First-principles data

formula	case	method	remark	result
silicon-rich a-SiN:H ([H] = 13 at.%, cell composition Si52N56H16)	reaction Si-Si + HF → Si-F + H-Si of one molecule with one Si-Si bond, at one 2.6 Å Si–Si bond selected for a low-lying TS, attacked centre linked to 2 N and 2 Si, leaving centre to 1 N and 3 Si with its back bonds at 109°, 112° and 126° to that bond	rev-vdW-DF2 on r2SCAN+rVV10 geometries	barely checked against measurements; the glass is a bond-switching model; probably about 0.2 eV too low, to judge by coupled cluster on molecules	transition-state energy relative to the gas-phase molecule and pristine glass 0.34 eV; reaction barrier measured from the molecule's most stable state beside the bond 1.01 eV
a-SiCN:H (39 at.% H, Si36N22C28H54)	reaction Si-H + CH3OH → Si-OCH3 + H2 of one molecule with one Si-H bond, at one 1.49 Å bond picked for a low transition state, with the attacked Si bonded to 1 H, 2 N and 1 C, and the leaving H to 1 Si, at the transition state	r2SCAN+rVV10	the glass is a bond-switching model; other bonds change too	atoms-in-molecules (AIM) charge on the Si undergoing attack 2.85 e; Bader charge on the leaving H atom -0.03 e; Bader charge on the O atom of the molecule -1.36 e; q_Bader(transferred H) 0.01 e
B-doped wurtzite Al0.75Sc0.25N with B on 8.33% of cation sites	ε = -3% (biaxial), (0001) film, Al32Sc12B4N48 SQS supercell, collective wurtzite-to-wurtzite inversion via the layered-hexagonal geometry	HSE06 on r2SCAN+rVV10 geometries	-	theoretical band gap (at the transition state) 3.44 eV
amorphous InGaZnO4 cooled from the melt at 3 K/ps	Ga atom (bonded to 4 O; 2.80 Å from the defect) at an O vacancy (charge +2; the missing O was bonded to 3 In; nearest metals In at 2.3 Å, In at 2.6 Å, In at 2.7 Å, Ga at 2.8 Å and Ga at 3.1 Å)	LAK on r2SCAN geometries	such values missed their lab check; a learned potential made the glass	⁷¹Ga C_Q 24.4 MHz